A neutral O_i center in GeSiO4 [P-42_1m] (simulation box of 24 atoms) was studied in DFT (PBEsol), where its largest shift of a host atom equals 0.688 Å. A neutral O_i center in MoN [P6_3/mmc] (simulation box of 32 atoms) was studied in DFT (PBEsol), where its largest shift of a host atom equals 0.327 Å. Within DFT (PBE), a neutral Zn_i center in Zn2MgO3 [P3m1] (+0.75% equibiaxial strain in (0001) ∥ cubic {111}, supercell size: 24 atoms) is found to have a largest shift of a host atom of 0.172 Å. A neutral H_i center in W2TiB6 [R-3m] (simulation box of 36 atoms) was studied in DFT (r2SCAN), where its largest shift of a host atom equals 0.074 Å. Within PBE+D3(BJ), a neutral S_i center in W2SSe3 [Pmn2_1] (simulation box of 24 atoms) is found to have a largest shift of a host atom of 1.610 Å. A neutral B interstitial in YNi2B2C [I4/mmm] (30-atom cell) was studied in DFT (PBEsol), where its largest shift of a host atom equals 0.175 Å. Within DFT (PBE), a neutral F_i center in monoclinic HfO2 (simulation box of 24 atoms) is found to have a largest shift of a host atom of 0.719 Å. A neutral Ag_i center in rock salt AgBr (simulation box of 32 atoms) was studied in DFT (r2SCAN), where its largest shift of a host atom equals 0.280 Å.